DFT results

[B3LYP-D4/C-PCM] second transition state for cleavage of the Si-N bond in the silicon nitride cluster model Si(NH2)F2-NH2 by aqueous OH⁻, 3 further explicit waters, etchant at 1 mol/L, associative path; at this point: H transfer: Si-N distance (bond to the leaving group) = 1.828 Å, magnitude of the imaginary frequency = 466 cm-1
[PBEsol ΔSCF on HSE06 geometries] amorphous Al2O3 on amorphous SiO2, Al atom (bonded to 4 O at 1.71 to 1.86 Å; 2.3 Å from the defect's centre; 2.8 Å into the amorphous Al2O3 from the interface) at interstitial H (charge +1; 4.0 Å into the amorphous Al2O3 from the interface) in a stack (remark: atoms' shifts narrowly missed their lab check; one small model of the interface; the frozen core made Al's shifts 12% off in test molecules): core-level Al 2p binding-energy shift (relative to the same atom without the defect) = 1.37 eV, initial-state part of the Al 2p shift (relative to the same atom without the defect) = 1.36 eV, final-state (screening) part of the Al 2p shift (relative to the same atom without the defect) = 0.01 eV
[BEEF-vdW on rescaled rev-vdW-DF2 geometries] F substituting for one Zr atom at a depth of 1.1 Å in Si-terminated ZrSi2(021), axes c < a < b, F relaxes off the site (remark: the same calculation in rev-vdW-DF2 missed its lab check on pure metals; metastable, as the impurity lies over 1 eV lower away from the site): substitution energy (F taken from gaseous HF minus ½ H2, Zr returned to solid Zr) = 4.30 eV, segregation energy (from the like site 4.6 Å deep, negative if this site is favored) = -0.39 eV
[HISS] N on O's site in amorphous In-Ga-Zn oxide (In:Ga:Zn = 2:1:1), at an O site originally bonded to Ga at 1.86 Å, Ga at 1.88 Å, Zn at 2.10 Å, In at 2.14 Å (remark: a learned potential made the glass; not checked against measurements, and a related check on crystals missed; a single hole may be bound too weakly; one site in one model): transition level below conduction band (+1/0) = 0.84 eV, transition level below conduction band (0/-1) = 2.03 eV, transition level above valence band (+1/0) = 2.32 eV, transition level above valence band (0/-1) = 1.13 eV